Simulation summary

At the DFT-HSE06 level, a statistically disordered mixed crystal of CuAlₓGa₁₋ₓS₂ (x = 0.625) [I4̄2d] shows a calculated VBM–CBM gap of 2.68 eV.

At the DFT-HSE06 level, a Cu1 Lu1 S2(101̄2) slab [P3m1] (terminated by S over Lu, from the bulk band edges) shows an E_vac − E_CBM of 3.03 eV.

According to DFT-r2SCAN, P on S's site next to Re on Mo's site in 2H-MoS2 [P63/mmc] (remark: the donor level of Re_Mo is probably too deep) has a binding energy for P(S)⁻¹ + Re(Mo)⁺¹ -> (P(S)-Re(Mo))⁰ (positive if bound) of 0.68 eV.

According to r²SCAN+rVV10 with HSE06 band edges, Ho on Al's site in Al2SbAs [I-42d] (in the growth that favours it most) has an energy of formation for net charge +2 with the electron chemical potential at the VBM of 2.75 eV, an energy of formation for net charge 0 with the electron chemical potential at the VBM of 2.04 eV and an energy of formation for net charge -1 with the electron chemical potential at the VBM of 4.24 eV.